Computed values

Calculations on the gas-phase ligand-exchange reaction WCl6 + SiH(CH3)3 → WHCl5 + SiCl(CH3)3 with ωB97X-D3(BJ) yield an entropy change of the reaction at 298 K and 1 bar of 31.7 J/(mol K) and a reaction zero-point energy change ΔE_ZPE of 3.0 kJ/mol.
With detailed balance with unit sticking on rev-vdW-DF2, we obtain for adsorbed TiI3 on Al-terminated Al3Ti(110) (remark: this method missed its lab check on binding energies) a base-10 logarithm of the desorption rate constant in s⁻¹ at 200 °C of -13.7, a base-10 logarithm of the desorption rate constant in s⁻¹ at 300 °C of -8.3 and a base-10 logarithm of the desorption rate constant in s⁻¹ at 400 °C of -4.5.
Calculations on a Ga atom (bonded to 4 O; 3.60 Å from the defect) at interstitial H (charge +1; as a hydroxyl; nearest metals Ga at 2.6 Å, In at 2.8 Å, Ga at 2.9 Å, Zn at 3.0 Å and Zn at 3.4 Å) in amorphous InGaZnO4 of low density (4.75 g/cm³) with HSE06 on r2SCAN geometries (remark: such values missed their lab check; a learned potential made the glass; the sign means little, as η is near 1) yield a gallium-71 quadrupolar coupling C_Q of 15.0 MHz.
With r2SCAN with HSE06 band edges, we obtain for substitutional lithium on the zinc site (Li(Zn)) in wurtzite ZnO in P63mc, #186 (optimal growth conditions for doping, Li at -2.48 eV and Zn at -2.18 eV on a chemical-potential scale where the pure elements are 0) (remark: not checked against measurements) a formation energy in the +1 charge state with the Fermi level at the valence band maximum of 2.36 eV, a formation energy in the 0 charge state with the Fermi level at the valence band maximum of 1.73 eV, a formation energy in the -1 charge state with the Fermi level at the valence band maximum of 2.09 eV and a ΔHf (EF = E_VBM + Eg/2) of 0.82 eV.
Calculations on SiClF3* → SiClF2* + F* on Ni/Si-terminated NiSi(111) with optB88-vdW//rev-vdW-DF2 (remark: the same calculation in rev-vdW-DF2 missed its lab check; the saddle is mainly another motion than the bond's breaking) yield an activation energy (Ea) relative to the adsorbed reactant state of 0.66 eV and an energy of the activated complex relative to the reactant in the gas phase of 0.29 eV.
With PBEsol ΔSCF on r2SCAN+rVV10 geometries, we obtain for a surface Hf atom (bonded to 3 O and 4 F, and to O of the adsorbate; 2.2 Å below the adsorbate-free surface's top heavy atom) beside intact adsorbed Mo(CO)6 on F-terminated m-HfO2(-111) (18.3 F nm⁻²) (coverage 0.76 × 10¹⁴ cm⁻²) (remark: its lab check passed, but had no case like this; the surface is metastable, as it has a lower form; a bond of the surface opens; less sure, as electrons probably drifted into a level that the hole pulls down; less sure for a transition metal in a compound) an EB(Hf 4f7/2) − EB(substrate Hf 4f7/2) of 0.92 eV.
With RPBE//rev-vdW-DF2, we obtain for loss of one F atom from adsorbed SiF3N(CH3)2 to the surface, forming SiF2N(CH3)2* and F*, on Si-terminated WSi2(112) in the tetragonal phase (remark: the saddle has no imaginary mode on a rigid slab; the reactant is unbound in this method, so this means little) an activation energy (Ea) relative to the adsorbed reactant state of 0.74 eV.
With HSE, we obtain for a Si dangling bond (backed by two O and one Ge) with added Cl near the interface of SiO2 on Ge(001) (1.1 Å deep in a-SiO2, measured from interface 2) (remark: one site in one model; a nearby site is lower; a lower state of another sort isn't counted; the site was built around H, so may be tight; a lower structure may be missing; not checked against measurements) a dissociation energy for release of a free Cl atom, defect charge q = 0 in both initial and final states of 4.27 eV.
Calculations on GeMe4 adsorbed on hydroxylated α-Al2O3(0001), with 15.3 bridging OH per nm² (not dissociated, surface concentration 0.73E14 cm-2) with r2SCAN+rVV10 (remark: not checked against measurements) yield an adsorption energy (negative if bound) of -0.45 eV.
Calculations on a Zn atom (bonded to 5 O; 2.57 Å from the defect) at interstitial H (charge +1; as a hydroxyl; nearest metals Zn at 2.3 Å, Zn at 2.6 Å, Zn at 2.6 Å, In at 2.7 Å and In at 2.8 Å) in a-InGaZnO (In:Ga:Zn = 1:1:2) with r²SCAN (remark: not checked against measurements; a learned potential made the glass; without the cell's charged background, about 0.2 eV higher per unit of positive charge; with the core hole its sign may differ) yield a ΔEB(Zn 1s, initial state) with respect to the pristine-film Zn average of -0.55 eV and an initial-state Zn 1s core-level shift (CLS) from the same atom's binding energy in the pristine structure of -0.22 eV.
With r2SCAN-D4/SMD//B3LYP-D4, we obtain for the aqueous cleavage of the Si-O bond of Si(OH)3-OSiH3 (a cluster model of SiO2) by F⁻ (3 further explicit waters, etchant at 1 mol/L, associative path) (remark: this method missed its lab check; the change with temperature is unreliable) a decadic logarithm of the Eyring–Polanyi rate per bond in s⁻¹ at 80 °C with etchant at 1 mol dm⁻³ of 4.1.
With r2SCAN+rVV10 on rescaled rev-vdW-DF2 geometries, we obtain for Al/Sc-terminated Al3Sc(111) with one Al atom 2.5 Å below the surface replaced by Si (remark: the same calculation in rev-vdW-DF2 missed its lab check on pure metals) a ΔE_sub (Si from Si(s), Al to Al(s)) of 0.03 eV and a seg. energy (ref. like site at depth 4.9 Å, negative favors this site) of -0.14 eV.
Calculations on an ordered monolayer of the carboxylic acid C13H26O2 (R-COOH → RCOO* + ½ H2, R = dodecyl) on bare Cu(111) surface (Γ = 3.64 molecules nm⁻², 1/cell) with optB88-vdW on rev-vdW-DF2 geometries (remark: not checked against measurements; noisy by about 0.05 eV) yield a work function of the bare surface of 5.08 eV.
Calculations on the gas-phase dissociative ionization e⁻ + MnOCl2 → MnCl2 + O⁺ + 2 e⁻ with ωB97M-V//ωB97X-D3(BJ) (remark: not checked against measurements; the double hybrid and the other functionals disagree) yield a thermochemical threshold at 0 K of 15.92 eV.
With ωB97M-V/SMD//B3LYP-D4 with no outer waters, we obtain for the aqueous equilibrium [Au(H2O)2]⁺ + NH2OH ⇌ [Au(NH2OH)(H2O)]⁺ + H2O (ligand, in any protonation state: hydroxylamine) (remark: this method missed its lab check; the method's mean absolute error on like measurements is 8.1 log units) a log10 of the complex formation constant at 25 °C of 10.1 and a ΔG°_rxn(25 °C) of -57.6 kJ/mol.
Calculations on Ge-alloyed polar Pca2₁ Hf0.5Zr0.5O2 with Ge on 6.25% of cation sites (epitaxially strained to the (001) plane of the polar phase at +2% biaxial strain, in its own lowest-energy orientation, single Hf15Zr15Ge2O64 SQS) with HSE06 on r2SCAN+rVV10 geometries (remark: not checked against measurements) yield a highest occupied level relative to that of the polar Pca2_1 film, aligned at the anions of -0.02 eV and an E_CBM − E_CBM(polar Pca21 film), aligned at the anions of -0.03 eV.
Calculations on one He atom on free-standing pristine hexagonal bilayer SiO2 (at the transition state for passing through) with r2SCAN+rVV10 yield a distance from the centre plane of the sheet of 2.11 Å, a Bader charge on He of -0.01 e, a distance from the guest He to the nearest O atom in the sheet of 2.63 Å, a distance from the guest He to the nearest Si atom in the sheet of 3.08 Å, a pore dilation (average lateral displacement of the closest sheet atoms away from the guest species) of 0.01 Å and a maximum atomic displacement in the sheet of 0.04 Å.
With HSE, we obtain for a vacancy–vacancy defect pair (v(O)–v(Hf)) in ordered Hf0.5Zr0.5O2 in Pc, #7 (polar orthorhombic phase, Hf and Zr in alternate (001) planes, charge -3, spin 1/2, on the O site with 2 Hf and 1 Zr at a mean 2.11 Å, about C1 symmetry, nucleus: O with 2 Hf at 2.05 to 2.25 Å and 2 Zr at 2.15 to 2.27 Å, 5.44 Å from the atom with the most spin) an isotropic ¹⁷O hyperfine constant A_iso of -11.9 MHz, a ¹⁷O dipolar hyperfine coupling T (A∥ = a_iso + 2T) of -1.49 MHz, an eQV_zz/h at the ¹⁷O nucleus of -1.11 MHz, an EFG asymmetry parameter η of 0.65, a net unpaired spin inside the atomic Voronoi polyhedron of 0.011 electrons and a s-orbital spin population in the atom's PAW sphere of 0.001 electrons.
Calculations on Si-Si bond cleavage in SiH(OSiH3)2-SiH3 (a cluster model of the native oxide on silicon) by OH⁻ in aqueous solution (3 added explicit waters, c(etchant) = 1 mol/L, along the associative path) with ωB97M-V/SMD//B3LYP-D4 (remark: this method missed its lab check; rough, as its top isn't a saddle) yield a gas-phase electronic contribution to the activation free energy at 25 °C of -24.5 kJ/mol, an implicit solvation contribution to the free energy barrier at 25 °C of 0.0 kJ/mol, a zero-point vibrational energy (ZPVE) contribution to the Gibbs energy of activation at 25 °C of 10.0 kJ/mol, a thermal enthalpy term ΔH‡_therm of the Gibbs energy of activation at 25 °C of 0.3 kJ/mol and a −TΔ‡S (25 °C) of 55.7 kJ/mol.
With ωB97M-V/SMD//B3LYP-D4, we obtain for the aqueous cleavage of the Si-Sb bond of SiH2(OH)-SbH2 (a cluster model of antimony-doped silicon) by F⁻ (3 further explicit waters, etchant at 1 mol/L, associative path) (remark: this method missed its lab check) a ΔG(separated reactants → reactant complex) at 25 °C of 21.5 kJ/mol, a ΔG of TS1 for Si-F bond formation at 25 °C with respect to the separate reactants of 41.6 kJ/mol, a G_rel of the 1st intermediate (adduct, T = 25 °C, referenced to separated reactants) of 15.0 kJ/mol, a G_rel(TS2) at 25 °C (Si–Sb bond rupture, isolated reactants = 0) of 25.2 kJ/mol, a Gibbs free energy of the second intermediate (bond cleaved, new group on the central atom) relative to the separated reactants at 25 °C of 4.4 kJ/mol and a ΔG‡ for H transfer via TS3 measured from the separated reactants at 25 °C of 23.0 kJ/mol.
Calculations on the Si-N cleavage reaction in silicon nitride wet etching by aqueous OH⁻ (model cluster Si(NH2)2(OH)-N(SiH3)2) (3 added explicit waters, c(etchant) = 1 mol/L, along the associative path) with DLPNO-CCSD(T)/CBS//B3LYP-D4 plus ωB97M-V/SMD solvation (remark: this method missed its lab check) yield a ΔG(separated reactants → reactant complex) at 25 °C of -9.3 kJ/mol, a ΔG of TS1 for Si-O bond formation at 25 °C with respect to the separate reactants of 55.2 kJ/mol, a relative Gibbs energy of the intermediate adduct (25 °C, separated reactants taken as zero) of 24.4 kJ/mol, a G_rel(TS2) at 25 °C (Si–N bond rupture, isolated reactants = 0) of 52.3 kJ/mol and a Gibbs free energy change from the separated reactants to the product complex at 25 °C of -22.9 kJ/mol.
With DD-r2SCAN, we obtain for a hydrogen–chlorine defect pair (H(i)–Cl(O)) in monoclinic ZrO2 (most stable configuration of each charge state) (remark: not checked against measurements) a relaxation volume of the defect with charge +2, electron chemical potential at the VBM of 1.5 Å3, a defect relaxation volume in charge state +2 at EF = E_CBM of 2.1 Å3, a dE_f/dε_∥ ((001) biaxial strain, tension positive, charge state +2, EF = E_VBM) of -235 meV/% and a strain derivative of the defect formation energy under uniaxial tension along [100], charge state +2, Fermi level at the VBM of 65 meV/%.
With CCSD(T)//ωB97X-D3(BJ), we obtain for the reaction RhClBr2(g) + e⁻ → RhClBr(g) + Br⁻(g) (remark: not checked against measurements; a ground state's spin is unsure) a thermochemical threshold at 0 K of -1.50 eV.
With transition-state theory on r2SCAN+rVV10 (no better than guessing on published processes), we obtain for the initial uptake of MoCl5 after the inhibitor pyrrole (100 Pa; a layer with a one-molecule gap in each cell wherever it stays) on bare W(110) versus amorphous Si3N4 with 4.3 NH2 and 4.3 NH per nm² (precursor at 10 Pa) (remark: this method missed its lab check on sticking probabilities; first steps on ideal surfaces, not a film's selectivity; one patch of a glass that a learned potential made; the slab has a lower form; this approach missed its lab check on selectivity; uptake on Si3N4 is rough; uptake on W(110) is rough) a log10 uptake rate on W(110) minus log10 uptake rate on Si3N4 at 250 °C of 0.0, a log10 uptake rate on W(110) minus log10 uptake rate on Si3N4 at 400 °C of 0.1 and a log10 uptake rate on W(110) minus log10 uptake rate on Si3N4 at 550 °C of 0.5.